DFT results

Q: What does vdW-DF3-opt2 give for infinite-layer NiLaO<sub>2</sub>?
A: The shear modulus of a randomly oriented polycrystal is 70.6 GPa, the polycrystalline Young's modulus E is 184 GPa, the orientation-averaged Poisson's ratio is 0.305, the second-order elastic constant C<sub>11</sub> is 309 GPa, the second-order elastic constant C<sub>12</sub> is 129 GPa and the second-order elastic constant C<sub>13</sub> is 78.5 GPa.

Q: What does r2SCAN0 give for orthorhombic CuGd<sub>2</sub>BaO<sub>5</sub> (space group Pnma, No. 62)?
A: The computed lowest direct bandgap is 5.21 eV.

Task: estimate the DFT-r2SCAN result for zinc-blende CdTe (space group F-43m).
Answer: cohesive energy (E<sub>c</sub>) 2.24 eV atom⁻¹
Experiment gives it a cohesive energy of 2.08 eV per atom (β, 298 K).

Q: What does AM05 give for half-Heusler NiTiSb?
A: The μ<sub>spin</sub>(Ti) is 0.00 μB.